Computed values

* cubic Ga4Fe (No. 220): DFT (r2SCAN) volume 17.9 Å³/atom
* hexagonal ZnNi2As2 (No. 186): a learned potential, on a structure that the potential relaxed and DFT didn't MLIP-relaxed volume (no DFT relaxation) 14.52 Å³/atom, MLIP formation energy (MLIP-relaxed structure, no DFT relaxation) -0.264 eV per atom, MLIP energy above competing phases (MLIP-relaxed structure, no DFT relaxation) 55 meV/atom
* triclinic WIn2O3 (No. 2): DFT (r2SCAN) calculated VBM–CBM gap 0.00 eV
* monoclinic Co3O2F4 (No. 4): hybrid DFT (HSE06) calculated minimum direct band gap 2.21 eV
* monoclinic InSe (No. 12): r2SCAN+rVV10 mass per unit volume 4.94 g/cm³, decomposition energy ΔEd (compound minus competing phases) 43 meV/atom, cohesive energy per atom 3.29 eV per atom [expt.: InSe (phase not stated): density = 5.55 g/cm³]
* orthorhombic AuMnGe (No. 63): DFT (r2SCAN) volume 16.9 Å³/atom
* tetragonal GaPdMn2 (No. 139): DFT (r2SCAN) (remark: the magnetic order is undecided) magnetization M 0.73 μB/atom
* hexagonal Pd4CoBa(11-22) (No. 187): DFT-PBEsol work function Φ 4.03 eV
* BaZn4O5 (Pmn21): DFT (r2SCAN) volume 13.2 Å³/atom
* Ni7Fe10O24 (P-1): DFT (r2SCAN) compression modulus 184 GPa
* monoclinic Mn2Li2GeO5(010) (No. 8): DFT (r2SCAN) VBM depth below vacuum 3.92 eV
* La2V5Sb3 (R3m): r2SCAN+rVV10 magnetization M 0.00 μB/atom
* CaRu2O5 (Cmc21): DFT (r2SCAN) ΔEf -1.57 eV per atom
* orthorhombic WRh2O7 (No. 25): r2SCAN+rVV10 (remark: the magnetic order is undecided) maximum on-site magnetic moment 0.31 Bohr magnetons, μ0M 0.00 T, modulus of the electron spin polarization P(EF) 0.00 %, FM stabilisation energy against the most favourable competing order -3 meV per magnetic atom
* hexagonal In3YO6 (No. 191): DFT (r2SCAN) magnetization M 0.00 μB/atom
* AlNbMoO7 (P21/c): r2SCAN+rVV10 volume 10.8 Å³/atom
* tetragonal Ir2MnO5 (No. 136): r2SCAN+U maximum on-site magnetic moment 4.26 Bohr magnetons, μ0M 0.40 T, modulus of the electron spin polarization P(EF) 51 %, FM stabilisation energy against the most favourable competing order -37 meV per magnetic atom
* trigonal AlY3Sb4 (No. 156), NM calculation: r2SCAN+rVV10 ΔEf -1.04 eV per atom
* tetragonal Ga4CuCo2 (No. 123): DFT (r2SCAN) (remark: not an altermagnet) transport spin polarization for the optimal current direction 0.00 %, maximum altermagnetic splitting ΔE_max 0.00 eV, average altermagnetic spin splitting 0.000 eV
* rhombohedral CuLiO2 (No. 166): r2SCAN+U shear elastic modulus 81 GPa, elastic modulus 203 GPa
* trigonal Cs20P6SI14 (No. 147): hybrid DFT (HSE06) calculated minimum direct band gap 1.42 eV
* cubic Ba2Ge (No. 225): DFT (r2SCAN) compression modulus 22 GPa
* MgFe2Ni3Sb3 (Imm2), double counting: fixed, bands: r2scan, kelvin: 600: r2SCAN+DMFT at 600 K with a fixed double counting magnetic-ion contribution to the states at the poorer edge of the DMFT gap (0 if there is no gap or a wide band sets it) 0.00 %, DMFT average long-lived local moment per Fe atom 2.69 Bohr magnetons
* orthorhombic NbPdAgO4 (No. 44): DFT (r2SCAN) magnetization M 0.00 μB/atom